DFT results

Q: What does SevenNet-0 (machine-learned potential) give for CN3Nb3Ti (R3m)?
A: The volume per atom is 10.9 Å³/atom.

Q: What does r2SCAN meta-GGA give for InMgNSc2 (P4/mmm)?
A: The unit-cell edge length a is 4.452 Å and the unit-cell edge length c is 4.344 Å.

Q: What does HSE06 hybrid DFT give for K on the Sr site in CoNPdSr2 (P4/mmm) (sublattice concentration 1/12)?
A: The substitution energy is 1.68 eV.

Task: estimate the r2SCAN meta-GGA result for the (101) facet of AgCu2 (I4/mmm) (10.6 Å thick film).
Answer: near-Fermi-level density of states (DOS, window half-width ≈ 0.2 eV) 0.287 states/eV per atom

Task: estimate the r2SCAN+D3(BJ) result for the (010) facet of CaCd2Cs2S4 (C2/m) (8.4 Å thick film).
Answer: surface formation energy 0.66 J m-2

Q: What does DFT (PBEsol) give for Ge3Mg2O8 (C2/m)?
A: The volume per atom is 10.4 Å³/atom.

Task: estimate the r2SCAN meta-GGA result for Ca2Mg25Ru9Sc18 (Cm) (two dopants in close proximity).
Answer: near-Fermi-level density of states (DOS, window half-width ≈ 0.4 eV) 0.432 states/eV per atom and E_int of the pair (< 0 for attraction) 0.238 eV

Task: estimate the r2SCAN meta-GGA result for vanadium on the Cu site (site 1 of 2) in kesterite Cu2Se4SnZn (I-4) (sublattice concentration 1/8) (remark: doubtful: the moment doesn't fit the electron count, so bands are partly filled on this k-mesh).
Answer: M_tot per cell 3.189 Bohr magnetons and maximum atom-resolved spin moment 2.482 Bohr magnetons